NiAg3 intermetallic in P4/mmm, No. 123, -1.5% [110] uniaxial strain, lateral dimensions fixed
functional: LAK
⟨v_F⟩: 6.183 10⁵ m/s

hcp Ni in P6_3/mmc, No. 194
functional: rSCAN
remark: doubtful
⟨v_F⟩: 2.390 10⁵ m/s

D022 VAl3 in I4/mmm
functional: PBEsol
⟨v_F⟩: 2.133 10⁵ m/s

rock-salt AgF in Fm-3m, +1% biaxial strain in the (110) plane, other dimensions held
functional: PBEsol
⟨v_F⟩: 2.119 10⁵ m/s
strain energy: 0.780 meV atom⁻¹
average in-plane normal stress (+ tensile, − compressive): 1.457 GPa